- a-InGaZnO4 cooled at a rate of 270 × 10¹² K/s, O atom (bonded to 1 In and 3 Zn; 2.69 Å from the defect) at an O vacancy holding two H (charge +2; as one H on metal and a hydroxyl; the missing O was bonded to 1 In, 1 Ga and 2 Zn; nearest metals Ga at 1.8 Å, In at 2.1 Å, Zn at 2.4 Å, Zn at 2.5 Å and In at 3.5 Å): r2SCAN meta-GGA (remark: such values missed their lab check; a learned potential made the glass) quadrupole coupling C_Q of ¹⁷O 1.52 MHz, field-gradient asymmetry η 0.57
- a-SiO2 slab with 4.1 surface OH per nm², reaction O-H* + HfCp2Me2 → O-Hf(C5H5)2Me* + CH4 (HfCp2Me2 = bis(cyclopentadienyl)dimethylhafnium) at a full inhibitor layer of trimethoxy(propyl)silane (bound by Si(nPr)(OMe)3 + H* → SiC5H13O2* + CH4O; 2.8 per nm²), less one molecule per cell,, cell footprint 1.45 nm²: r2SCAN+rVV10 (remark: one patch of a glass that a learned potential made; the slab has a lower form) Bader charge of the reacting O atom at the transition state -1.48 e, Bader charge of the reacting H atom at the transition state 0.53 e, Bader charge of the reacting Hf atom at the transition state 2.19 e, Bader charge of the reacting C atom at the transition state -0.47 e
- elementary step Si(CH3)(OC(CH3)(CHC(CH3)(O)))* → SiOC(CH3)(CHC(CH3)(O))* + CH3* over Mo(110): harmonic transition-state theory on r2SCAN+rVV10//rev-vdW-DF2 (remark: the same calculation in rev-vdW-DF2 missed its lab check on barriers) log10 of the forward rate constant in s⁻¹ (200 °C) -1.2, log10 of the forward rate constant in s⁻¹ (300 °C) 1.2, log10 of the forward rate constant in s⁻¹ (400 °C) 2.9, log10 of the backward rate constant in s⁻¹ (300 °C, per site at unit coverages) 2.4
- Cu(CH3) on the (111) surface of copper: rev-vdW-DF2 (remark: this method missed its lab check) formation energy (against Cu(s), CH4(g) and H2(g)) 1.46 eV
- anatase-type TiO2 with Zr occupying 4 of the Ti sites in 8 formula units, one SQS supercell relaxed to zero stress, P21 symmetry, parent anatase axes, a ≤ b, clamped single-domain response at 0 K: DFT (PBEsol) (remark: the same calculation in r2SCAN+rVV10 missed its lab check; functionals disagree on how polar it is; the cell is polar, so this may be a frozen ferroelectric's response) mean static permittivity 39.2, static permittivity along a 46.3, static permittivity along b 46.3, static permittivity along c 25.0
- monoclinic HfO2 [P21/c], interstitial N, charge +2, spin 1/2, about C1 symmetry, nucleus: O with 4 Hf at 2.08 to 2.26 Å, 2.42 Å from the atom with the most spin: HSE06 hybrid DFT net p spin on the atom (in its PAW sphere) 0.016 electrons
- clean Ru(0001) surface, reaction [CHO2]* + Ru(tmm)(CO)3 → [CHO2]Ru(tmm)(CO)2* + CO (Ru(tmm)(CO)3 = tricarbonyl(trimethylenemethane)ruthenium) at a full inhibitor layer of HCOOH (bound by HCOOH → CHO2* + ½ H2; 7.6 per nm²), cell footprint 1.57 nm²: r2SCAN+rVV10 (remark: an unconfirmed saddle) Bader charge of the reacting O atom at the transition state -1.23 e, Bader charge of the reacting Ru atom at the transition state 0.90 e, Bader charge of the reacting C atom at the transition state 1.17 e
- H/Si(110) (H-capped everywhere but the reacting site), band of the Si-H stretch of SiH bonded to three Si (one mode per cell) at the reacting site after the step SiH4(g) → SiH3* + H* (at two bonded surface atoms (bare Si and bare Si)), cell covering 1.3 square nanometres: r2SCAN+rVV10 (remark: the product may have lower forms) mean length of the stretching bonds 1.496 Å, Cartesian force constant between the bond's two atoms (along the bond) 15.7 eV/Å²
- surface reaction WCl6(ads) + Si(CH3)3(ads) → WCl5(ads) + SiCl(CH3)3(ads) on W(110): rev-vdW-DF2 (remark: this method puts whole depositions too far uphill) reaction energy (each species adsorbed separately) -2.45 eV
- ScAl [Pm-3m], Al on Sc's site paired with one Sc vacancy: PBEsol + transition-state theory with r2SCAN vibrations (remark: the same calculation in r2SCAN missed its lab check on diffusion in compounds) log10 of the defect's own diffusion coefficient in cm²/s at 300 °C -16.1
- a-InGaZnO (In:Ga:Zn = 4:1:1), O atom (bonded to 2 In and 1 Ga; 4.00 Å from the defect) at an O vacancy holding one H (charge +1; as H on metal; the missing O was bonded to 4 In; nearest metals In at 2.0 Å, In at 2.1 Å, In at 2.2 Å, In at 2.8 Å and In at 3.7 Å): HSE06 on r2SCAN geometries (remark: such values missed their lab check; a learned potential made the glass) quadrupole coupling C_Q of ¹⁷O 5.51 MHz
- gaseous PH, name: phosphorus monohydride: ωB97X-D3(BJ) P-H distance 1.425 Å
- bare Rh(111), O atom (bonded to C, and to Rh of the surface; accepting an H bond from O) of intact adsorbed hexafluoroacetylacetone (enol), coverage 1.01 per nm²: r2SCAN+rVV10 bond length O-C 1.37 Å, bond length O-Rh (to the surface) 2.05 Å, hydrogen-bond length from H to its acceptor (accepted from O) 1.65 Å, height above the adsorbate-free surface's top heavy atom 2.0 Å
- near-interface Si dangling bond with three N back-bonds at Si3N4 on both polar faces of Al0.25Ga0.75N, 5.1 Å into the amorphous Si3N4 from interface 2, the N face, (000-1), of Al0.25Ga0.75N against Si3N4, total charge 0, reaction: Si• + HF → Si-F + H: RPBE (remark: one path at one site in one model; not checked against measurements) energy of the final state relative to the neutral dangling bond alone and HF in the gas 0.29 eV, reaction energy from separated reactants to separated products -0.08 eV
- NO overlayer on tetragonal MoSi2(110) (mixed Mo/Si termination), 1.25 nm² of surface per periodic cell: r2SCAN+rVV10//rev-vdW-DF2 (remark: not checked against measurements) mean adsorption energy per adsorbate (negative if bound) (2.4 per nm²) -2.94 eV, mean adsorption energy per adsorbate (negative if bound) (5.6 per nm²) -2.62 eV, mean adsorption energy per adsorbate (negative if bound) (8.0 per nm²) -2.43 eV, mean adsorption energy per adsorbate (negative if bound) (8.8 per nm²) -2.28 eV, mean adsorption energy per adsorbate (negative if bound) (9.6 per nm²) -2.13 eV
- sinoite (Si2N2O), O_N–O_N complex, net charge -2 e: r2SCAN meta-GGA (remark: the vacancy's electrons may be shared out unevenly) Bader charge of O (one atom 0.7 Å from the defect's centre) -1.60 e, Bader charge of Si (one atom 1.3 Å from the defect's centre) 1.96 e, Bader charge of Si (one atom 1.6 Å from the defect's centre) 3.18 e, Bader charge of O (one atom 1.9 Å from the defect's centre) -1.62 e, Bader charge of N (one atom 2.3 Å from the defect's centre) -2.28 e, Bader charge of O (one atom 2.3 Å from the defect's centre) -1.64 e
- 4H-SiC [P63mc], P on C's site next to a vacancy of Si, on the hexagonal site of Si and the quasi-cubic site of C, net spin 0 μB at charge -1 and 1 μB at charge -2, in a metastable form at charge -2: r2SCAN meta-GGA (remark: the same atoms are lower as another defect; such values missed their lab check) relaxation energy (charge -1, from the geometry of charge -2) 0.42 eV, Huang Rhys factor (charge -1, from the geometry of charge -2) 12, effective phonon energy (charge -1, along the -1/-2 configuration coordinate) 30 meV, relaxation energy (charge -2, from the geometry of charge -1) 0.47 eV, Huang Rhys factor (charge -2, from the geometry of charge -1) 12, effective phonon energy (charge -2, along the -1/-2 configuration coordinate) 34 meV
- an isolated pair of neutral Ta and Pt atoms, lowest electronic state found, spin-unrestricted: scalar-relativistic r2SCAN expectation value of S² (0.45 Å apart) 3.76, expectation value of S² (0.5 Å apart) 0.76, expectation value of S² (0.6 Å apart) 0.75, expectation value of S² (0.7 Å apart) 0.76, expectation value of S² (0.8 Å apart) 3.76, expectation value of S² (0.9 Å apart) 3.76
- InAs [F-43m], Sb substituting for In at the (111) coherent twin boundary, rotation-type twin, total supercell charge 0: HSE06 on r2SCAN geometries (remark: not checked against measurements) segregation energy (on the site nearest the fault plane, negative if bound) -0.027 eV, segregation energy (on the lowest site near the fault, negative if bound) -0.061 eV
- a-Al2O3 slab with 7.2 surface OH per nm², Mo(CO)6 adsorbed on a full inhibitor layer of isopropanol (bound by iPrOH + OH* → C3H7O* + H2O; 3.6 per nm²), less one molecule per cell,, 1.11 nm² surface unit cell, gas-phase pressure of 10 Pa: transition-state theory on optB88-vdW//r2SCAN+rVV10 (remark: not checked against measurements; one patch of a glass that a learned potential made; the slab has a lower form; with estimated vibrations) log10 of the equilibrium fractional coverage by the intact molecule, ignoring reactions (250 °C) -5.3
- individual Al atom on a free-standing 1H-WS2 membrane with a defect cut from its upper face by removing one W and three S atoms bonded to it: RPBE on r2SCAN+rVV10 geometries (remark: not checked against measurements; leaving the opening costs more) barrier to pass through the sheet from where it lands (from above) 1.50 eV, barrier to pass through the sheet from where it lands (from below) 0.01 eV
- freestanding (001)-oriented HfO2 thin film 6 cation layers thick, cut from the ferroelectric orthorhombic Pca2_1 phase, bulk polarization along c, 1×2 supercell (52 Å²) containing 1 Mg in place of Hf in the central layers and 1 O vacancy, with 2 OH⁻ bound to the positive termination and as many H⁺ to the negative: r2SCAN+rVV10 (remark: not checked against measurements; the doped film is only metastable; sensitive to the arrangement of H; its sign can depend on which middle layer the dopants took) change on doping in the vacuum-level step (polarization's positive face minus polarization's negative face) -0.02 eV
- RuAl [Pm-3m], Ge_Al: LAK + defect scattering theory (remark: not checked against measurements) residual resistivity in the dilute limit 0.465 μΩ cm per at.%
- a-TiO2 slab with 4.1 surface OH per nm², reaction O-H* + Ru(chd)(CO)3 → O-Ru(CO)3(chd·H)* (Ru(chd)(CO)3 = tricarbonyl(1,3-cyclohexadiene)ruthenium), cell footprint 1.46 nm²: rev-vdW-DF2//r2SCAN+rVV10 (remark: not checked against measurements; one patch of a glass that a learned potential made) reaction energy (from the separated reactants to the adsorbed products) -0.82 eV